Calculated properties

[B2GP-PLYP-D3(BJ)//ωB97X-D3(BJ)] gaseous Ni(PH3), name: (phosphine)nickel (remark: not checked against measurements): VDE (anion optimizes to a loose complex of fragments) = 1.09 eV
[LC-ωPBE-D3(BJ)/SMD//B3LYP-D4] the aqueous cleavage of the Si-N bond of Si(NH2)2(OH)-NHSiH3 (a cluster model of silicon nitride) by HF, 2 further explicit waters, etchant at 1 mol/L, associative path (remark: this method missed its lab check; in ωB97M-V/SMD it lies below a neighboring minimum, so is no barrier from that side): relative Gibbs energy of TS2 (hydrogen transfer, 25 °C, separated reactants as zero) = -9.4 kJ/mol, TS3 free energy referenced to the free reactants (H transfer, 25 °C) = -14.1 kJ/mol, ΔG‡ of TS5 measured from the separated reactants (H-transfer step, 25 °C) = -22.5 kJ/mol
[PBEsol ΔSCF on HSE06 geometries] amorphous Al2O3 film on amorphous InGaZnO4, added F atom (bonded to 1 Al at 1.76 Å and 1 In at 2.34 Å with an angle of 121°; 0.7 Å into the amorphous InGaZnO4 from the interface) at an O vacancy with added H and F (charge +2; 0.6 Å into the amorphous InGaZnO4 from the interface) in a stack (remark: atoms' shifts narrowly missed their lab check; one small model of the interface; includes a wider rearrangement of the stack; an unsure alignment): F 1s peak position (binding energy, amorphous InGaZnO4 VBM at zero, calibrated to one experimental peak) = 684.44 eV
[rev-vdW-DF2] heterostructure of monolayer HfSe2 on polar monolayer CuBiP2Se6, √3×√3 on 1×1 cells, rotated by 30°, the polar layer strained to fit, the polar layer's dipole towards HfSe2, which lies on its side with the Cu (remark: not checked against measurements): theoretical VBM–CBM gap = 0.47 eV
[HSE06-D3(BJ)//r2SCAN+rVV10] (110) surface of silicon with every outermost atom terminated by a single hydrogen atom, etch step (*Si)(*SiH)2SiF + HF(g) + H2O(g) → (*Si)(*SiH)SiF2 + *SiH2 + H2O(g) (HF breaking the Si-Si chain bond, with H2O as the proton's relay), 1.25 nm² cell (remark: its k-points omit Γ, so the gap may be too wide): theoretical thin-slab bandgap (before the etch step, surface states included) = 2.51 eV, vacuum-referenced highest occupied eigenvalue of the slab prior to the step = -5.69 eV, energy of the lowest unoccupied state of the initial slab, referenced to vacuum = -3.18 eV, theoretical electronic band gap of the thin slab in the transition structure, with surface states included = 2.24 eV, theoretical gap between the highest occupied and lowest unoccupied levels of the thin slab, surface states included, after the step and loss of any gaseous product = 2.49 eV, vacuum-aligned highest occupied level of the product slab, free of gaseous products = -5.75 eV
[DD-PBE0 on HSE06 geometries] monoclinic ZrO2 (space group P21/c), C on O's site next to Ta on Zr's site, charge 0, spin 1/2, on the O site with 4 Zr at a mean 2.21 Å, about C1 symmetry, nucleus: Ta with 6 O at 1.95 to 2.28 Å and 1 C at 2.04 Å, part of the defect, 2.04 Å from the atom with the most spin (remark: transition-metal guests' couplings missed their lab check; this charge is never the stable one; the PAW potential made test molecules' isotropic parts too large; the isotropic part lacks core polarization): A_iso(¹⁸¹Ta) = -63.4 MHz
[DFT (r2SCAN)] Ni2Si (space group Pnma), P migration by the interstitial mechanism, at rest P takes a site of Si and pushes that atom out, at the highest saddle for diffusion along [010], P next to 5 Ni and 2 Si, host Ni displaced off the lattice sites (remark: rough, from a coarse k-mesh): defect relaxation volume = 19.8 Å³
[HSE06 on r2SCAN geometries] non-crystalline Ga-Zn oxide of metal composition Ga:Zn = 1:2, O atom (bonded to 1 Ga and 2 Zn at 1.81 to 1.92 Å), defect-free, quenched sample 6 (remark: such values missed their lab check; a learned potential made the glass): nuclear quadrupole coupling constant C_Q of ¹⁷O = 5.83 MHz
[RPBE//rev-vdW-DF2] reaction Ni(dmap)2* → Ni(dmap)* + dmap* on Ni/Si-terminated NiSi(111) precovered with 2.6 H per nm², 1.54 nm² cell, dmap: 1-dimethylamino-2-propoxide (remark: the clean surface was searched harder than the layer): ΔE_TS relative to the clean surface (gas-phase reference for both) = 0.83 eV
[HISS] O vacancy with added H near the interface of Hf0.5Zr0.5O2/SiO2 on Si(001), 0.1 Å into the amorphous Hf0.5Zr0.5O2 from interface 2, the first interface of SiO2 with Hf0.5Zr0.5O2 (remark: one site in one model; the passivant doesn't stay bonded at the defect; includes a wider rearrangement of the stack; its depth differs with its charge; not checked against measurements): binding energy of H relative to a free H atom (positive if bound), charge state 0 before and after binding = 1.54 eV, binding energy of H relative to a free H atom (positive if bound), charge state -1 before and after binding = 1.66 eV
[rev-vdW-DF2] S substituting for one Ti atom 4.2 Å beneath the Si-terminated (021) surface of C49-TiSi2, axes a < c < b, S relaxes off the site (remark: the real surface would probably be partly covered by its own adatoms): Δz of S from the topmost clean-surface atoms (positive outward) = -3.49 Å, distance of S from the ideal lattice position = 0.99 Å, d_min(S–Si) = 2.20 Å, d_min(S–Ti) = 2.54 Å, atoms-in-molecules (AIM) charge of sulfur = -1.30 e, max. host atom displacement = 0.33 Å
[RPBE//rev-vdW-DF2] dissociation of adsorbed PtF6 into adsorbed PtF5 and adsorbed F on the Si-terminated (011) surface of PtSi (b < a < c setting) precovered with 15.8 Si per nm², 1.58 nm² cell (remark: the surface itself rearranges; the layer rearranges into a lower form than its reference; the search may have missed a lower arrangement of the layer; no saddle, as the path falls straight to the products; a reactant or product has no intact minimum; further bonds break past the saddle): apparent barrier along the proposed path, referenced to the gas-phase reactant = -6.17 eV
[DFT (PBEsol)] α-In2Se3-type GaInTe3 QL, atomic order Te-Ga-Te-In-Te (bottom first), the polar form is the one with its fourfold metal below, in a form that is polar, but stacked as AbBaC, on the polar form's lattice (remark: not checked against measurements; the gap closes away from the polar form, so it's sensitive to the k-mesh): total energy referenced to the polar state = 15.04 meV per 5-atom cell
[DFT (r2SCAN)] single interstitial Rh atom in a-Na2Si2O5, charge +1, mean over cells' lowest sites (remark: a learned potential made the glass): electrons lost by Rh according to Bader charge analysis = 0.46 e, total spin magnetic moment = 0.0 μ_B
[RPBE on r2SCAN geometries] an extra Pd atom in amorphous Ru37Ta37N26, relaxed from the largest voids, mean over sites (remark: not checked against measurements; a learned potential made the glass): heat of solution relative to bulk Pd = 0.81 eV
[hybrid DFT (HSE06)] alpha-Al2O3 (space group R-3c), Pd on Al's site, charge -2, spin 1/2, about C1 symmetry: N↑ − N↓ summed over all Al atoms = 0.00 electrons, N↑ − N↓ summed over all O atoms = 0.20 electrons, N↑ − N↓ summed over all Pd atoms = 0.80 electrons